Simulation summary

Q: What does PBE+U give for a neutral lead vacancy in diaboleite (H4Pb2CuO4Cl2) (26 atoms/cell)?
A: The total magnetization of the cell is 0.000 Bohr magnetons and the max. atomic spin moment m_s is 0.000 Bohr magnetons.

As measured, undoped ZrO2 (phase not stated) has a band gap of 5.8 eV (indirect).
Task: estimate the DFT-PBE result for fluorine at the oxygen position in rutile-type zirconia (biaxial ε_∥ = +1% on (001), 25% F).
Answer: calculated widest gap in the density of states around E_F 3.763 eV and calculated occupied-unoccupied gap 0.000 eV

Q: What does MACE-MPA-0 (machine-learned potential) give for TaNbN2(100) [Imm2, orthorhombic] (t_film = 4.4 Å)?
A: The E_surf is 2.65 J m⁻².

Q: What does GFN1-xTB (tight binding) give for TaW2ZrSe5S3 [Pm, monoclinic] (remark: doubtful: it relaxed to a cell whose proportions differ from the given one's by over 8%)?
A: The density of states N(E) averaged over approximately E_F ± 0.4 eV is 0.554 states/eV per atom and the ΔE_mix vs. Pmm2 TaW2ZrS8 and Pmm2 TaW2ZrSe8 is 0.932 meV/atom.

Q: What does PET-OMat-S+D3(BJ) (machine-learned potential) give for a neutral potassium vacancy (site 1 of 3) in K6Si2O7 [P21/c, monoclinic] (30-atom host supercell, chemical potentials taken from the elemental phases)?
A: The formation energy E_f is 3.20 eV.

Task: estimate the DFT-r2SCAN result for InScAl2O6(001) [P21/c, monoclinic] (t_film = 5.1 Å).
Answer: calculated E_gap 2.89 eV

Task: estimate the PBE+D3 result for gold(001) (t_film = 10.2 Å).
Answer: density of states N(E) averaged over approximately E_F ± 0.2 eV 0.227 states/eV per atom

Q: What does DFT (LDA) give for the (100) surface of SnBi [I-4m2] (12.4 Å film)?
A: The density of states N(E) averaged over approximately E_F ± 0.2 eV is 0.491 states/eV per atom.

Q: What does DFT-r2SCAN give for Cs2PbCdBr5Cl [Pmmm, orthorhombic]?
A: The ΔH_f is -1.60 eV atom⁻¹.

Q: What does PET-OMat-S (machine-learned potential) give for CuPtAl6 [P4/mmm, tetragonal]?
A: The volume is 15.1 A^3/atom.

Task: estimate the DFT-PBE result for iron at the iridium position in A15 Ti3Ir (1/8 substitution).
Answer: density of states N(E) averaged over approximately E_F ± 0.4 eV 1.374 states/eV per atom, spin polarisation near the Fermi level -0.15 %, total magnetization of the cell 0.133 Bohr magnetons and max. atomic spin moment m_s 0.285 Bohr magnetons

Task: estimate the DFT-PBEsol result for neutral interstitial oxygen in Sr2HfZrO6 [C2/m, monoclinic] (30 atoms/cell).
Answer: max. displacement of host atoms 0.843 angstrom

Task: estimate the PBE+D3(BJ) result for Au4BrCl3 [Imm2, orthorhombic].
Answer: volume 25.5 A^3/atom

Task: estimate the DFT-PBEsol result for In3P2Sb(100) [I-4m2, tetragonal] (t_film = 6.5 Å).
Answer: average nearest-neighbour interatomic distance 2.593 angstrom, geometric slab thickness excluding atomic radii 5.178 angstrom and shortest nearest-neighbor distance 2.541 angstrom

Task: estimate the DFT-PBEsol result for a neutral Fe-on-Pt antisite in PtCoFe6 [R-3m] (32-atom cell).
Answer: mean outward displacement of first-shell atoms from the defect site -0.040 angstrom and max. displacement of host atoms 0.075 angstrom

Q: What does PBE+rVV10L give for lanthanum yttrium oxide [P-3m1, trigonal] (remark: doubtful: it includes the strain energy of another functional's geometry)?
A: The ΔH_f is -3.53 eV atom⁻¹.

Task: estimate the DFT (LDA) result for a neutral antimony vacancy in In2AlGaAs3Sb [Pm, monoclinic] (32-atom host supercell, chemical potentials taken from the elemental phases) (remark: doubtful).
Answer: formation energy E_f 1.74 eV

Task: estimate the PET-OMat-S+D3(BJ) (machine-learned potential) result for a two-dimensional (2D) nanosheet of β-indium monoselenide (3-layer-thick film).
Answer: cleavage energy E_cl 0.31 J m⁻²

Task: estimate the DFT-HSE06 result for Al5InP6(010) [Cm, monoclinic] (t_film = 5.9 Å).
Answer: CBM depth below vacuum 4.98 eV

Task: estimate the DFT-PBE result for the (11-20) surface of ScAuGe [P63mc] (6.5 Å film).
Answer: E_surf 1.26 J m⁻²

Q: What does DFT-PBE give for L10 iron platinum(101) (t_film = 8.7 Å)?
A: The total magnetic moment per atom is 1.66 μ_B/atom.

Q: What does DFT-r2SCAN give for InGaSb2 [R3m, rhombohedral] (remark: doubtful)?
A: The density of states N(E) averaged over approximately E_F ± 0.4 eV is 0.030 states/eV per atom.

Q: What does DFT-PBEsol give for K2MgCl4(100) [I4/mmm, tetragonal] (t_film = 9.8 Å)?
A: The E_surf is 0.18 J m⁻².

Task: estimate the DFT-PBEsol result for tetragonal yttrium oxyfluoride(100) [P4/nmm, tetragonal] (t_film = 9.5 Å).
Answer: VBM depth below vacuum 4.95 eV